compound & symmetry & system & functional & remark & result \\
\hline
FeSi-type RuSi & P213 & interstitial Ti & DD-RSH-CAM & a lower state may be missing; the guest may have taken a host atom's site; a further charge may be stable; this method missed its lab check & most positive stable charge state 2 e \\
wurtzite AlN & - & Zn interstitial (Zn$_{i}$) & HSE06 & a lower state may be missing; this method missed its lab check & most positive stable charge state 2 e \\
ordered In$_{0.125}$Al$_{0.875}$N & Cm, no. 8 & La incorporated on the Al sublattice (La$_{Al}$), alloy with ordered site occupancy, 2a crystallographic site with 4 adjacent nitrogen atoms, 1.91 Å away on average & r2SCAN with HSE06 band edges & - & most positive stable charge state 1 e; q$_{min}$ (lowest stable charge state) 0.00 e \\
beta-SiC & - & Cl interstitial (Cl$_{i}$) & r2SCAN with HSE06 band edges & a lower state may be missing & most positive stable charge state 1 e; q$_{min}$ (lowest stable charge state) 0.00 e \\
zinc-blende InP & F$\bar{4}$3m, no. 216 & Ag incorporated on the In sublattice (Ag$_{In}$) & DD-RSH-CAM & - & most positive stable charge state 0.00 e; q$_{min}$ (lowest stable charge state) -2 e \\
zinc-blende InAs & F$\bar{4}$3m, no. 216 & Cl interstitial (Cl$_{i}$) & DD-RSH-CAM & a lower state may be missing; this method missed its lab check & most positive stable charge state 1 e; q$_{min}$ (lowest stable charge state) 0.00 e \\
baddeleyite-type HfO$_2$ & - & Si interstitial (Si$_{i}$) & HSE06 & a further charge may be stable; a lower state may be missing; this method missed its lab check & most positive stable charge state 4 e; q$_{min}$ (lowest stable charge state) 0.00 e \\
zinc-blende CdS & - & Cu interstitial (Cu$_{i}$) & HSE06 & a lower state may be missing; this method missed its lab check & most positive stable charge state 1 e; q$_{min}$ (lowest stable charge state) 0.00 e \\
BN & F$\bar{4}$3m, no. 216 & Zr incorporated on the B sublattice (Zr$_{B}$) & HSE06 & this method missed its lab check & most positive stable charge state 1 e; q$_{min}$ (lowest stable charge state) 0.00 e \\
tetragonal TiBaO$_3$ & - & As incorporated on the Ti sublattice (As$_{Ti}$) & DD-RSH-CAM & the perfect host is probably unstable at 0 K; this method missed its lab check & most positive stable charge state 1 e; q$_{min}$ (lowest stable charge state) -1 e \\
corundum-type Ga$_2$O$_3$ & - & Mo interstitial (Mo$_{i}$) & r2SCAN with HSE06 band edges & a lower state may be missing; the guest may have taken a host atom's site; a further charge may be stable & most positive stable charge state 6 e \\
rutile TiO$_2$ & - & Cu interstitial (Cu$_{i}$) & DD-RSH-CAM & a further charge may be stable; a lower state may be missing; this method missed its lab check & most positive stable charge state 3 e; q$_{min}$ (lowest stable charge state) 0.00 e \\
tetragonal rutile SnO$_2$ & - & Sr incorporated on the Sn sublattice (Sr$_{Sn}$) & DD-RSH-CAM & - & most positive stable charge state 4 e; q$_{min}$ (lowest stable charge state) -2 e \\
Al$_5$Y$_3$O$_{12}$ garnet & - & Zn incorporated on the Y sublattice (Zn$_{Y}$) & r2SCAN with HSE06 band edges & a further charge may be stable; this method missed its lab check & most positive stable charge state 0.00 e; q$_{min}$ (lowest stable charge state) -1 e \\
GaInZnO$_4$ & R3m, no. 160 & Bi incorporated on the Zn sublattice (Bi$_{Zn}$) & DD-RSH-CAM & a further charge may be stable & most positive stable charge state 3 e; q$_{min}$ (lowest stable charge state) 0.00 e \\
zinc-blende GeSi & F-43m & H on Ge's site & HSE06 & a charge may not be stable & most positive stable charge state 1 e; q$_{min}$ (lowest stable charge state) -2 e \\